First-principles data

r2SCAN predicts that a (010)-oriented surface of monoclinic CaLaBiFeO₆ (space group Pc) (outermost layer O, subsurface O and CaO) has an outer atoms move out from slab middle (O) of -0.35 Å. r2SCAN gives the (101) surface of Fe7Zn (space group I4/mmm) (ending in half a plane of Zn over Fe) an outer atoms move out from slab middle (Zn) of -0.11 Å. r2SCAN+U gives a (10-1)-oriented surface of monoclinic YCo₃O₆ (space group C2/m) (outermost layer 3 O, subsurface YCo₃) an outer atoms move out from slab middle (O) of -0.01 Å. r2SCAN+rVV10 gives a (1-10)-oriented surface of triclinic NaP₁₅ (space group P-1) (outermost layer half a layer of Na, subsurface P) an outer atoms move out from slab middle (Na) of -0.68 Å. r2SCAN+rVV10 predicts that the (001) surface of As2S3O12 (space group P21/c) (ending in O over 2 O) has an outer atoms move out from slab middle (O) of -0.04 Å. r2SCAN predicts that a (100)-oriented surface of orthorhombic La₂CuSbS₅ (space group Ima2) (outermost layer half a layer of LaSbS, subsurface 2 S) has an outer atoms move out from slab middle (Sb) of 0.05 Å, an outer atoms move out from slab middle (S) of 1.03 Å and an outer atoms move out from slab middle (La) of -0.28 Å. r2SCAN gives a (001)-oriented surface of tetragonal BaIr₂B₂ (space group I4/mmm) (outermost layer half a layer of Ba, subsurface B) an outer atoms move out from slab middle (Ba) of -0.27 Å. r2SCAN gives the (112) surface of YAg2Si2 (space group I4/mmm) (ending in Si over YAg2) an outer atoms move out from slab middle (Si) of 0.05 Å.